monoclinic Au<sub>2</sub>La<sub>8</sub>Si (space group C2/m) / DFT (r2SCAN) / lightness (L*) 84 / CIELAB a* -1 / yellowness (b*) 4 / C* 4
V2CrRu (space group P4/mmm) / DFT (r2SCAN) / μ_V 1.02 μ_B / μ_Cr -1.76 μ_B / μ_Ru -0.39 μ_B
rhombohedral NbCr<sub>3</sub>S<sub>8</sub> (space group R-3m) / DFT (r2SCAN) / EFG V<sub>zz</sub> (Cr) 3.31 ×10²¹ V/m² / (V<sub>xx</sub> − V<sub>yy</sub>)/V<sub>zz</sub> at the Cr site 0.34 / magnitude of C<sub>Q</sub>(Cr) 12.0 MHz / highest Cr NQR frequency 6.12 MHz / EFG V<sub>zz</sub> (Nb) 4.54 ×10²¹ V/m² / (V<sub>xx</sub> − V<sub>yy</sub>)/V<sub>zz</sub> at the Nb site 0.00
LiGeBO4 (space group I-4) / DFT (r2SCAN) / incompressibility 98 GPa